First-principles data

We ran HISS on an O-vacancy center (2 adjacent O exchanged for 2 N) near the interface in model 2 of the all-amorphous SiO2-on-InGaZnO4 heterostructure (in the amorphous InGaZnO4, 2.3 Å away from interface 1) (remark: one site in one model; shallow levels aren't counted; a nearby site is lower; a lower state of another sort isn't counted; the defect moves or rebonds away from this site; includes a wider rearrangement of the stack; its depth differs with its charge) and found that its energetically favored charge state with the Fermi level at the top of the valence band of amorphous InGaZnO4 is 4 e and its most stable charge state when EF lies at the CBM of a-InGaZnO4 is 0.00 e.
When oxygen vacancy near the a-Al2O3/a-InGaZnO4 interface (a-InGaZnO4 side, 2.4 Å from interface 1, local coordination 2 Ga + 1 Zn) is calculated with HISS (remark: one site in one model; shallow levels aren't counted; a nearby site is lower; a lower state of another sort isn't counted; a lower structure may be missing), the energetically favored charge state with the Fermi level at the top of the valence band of amorphous InGaZnO4 is 2 e and the most stable charge state when EF lies at the CBM of a-InGaZnO4 is 0.00 e.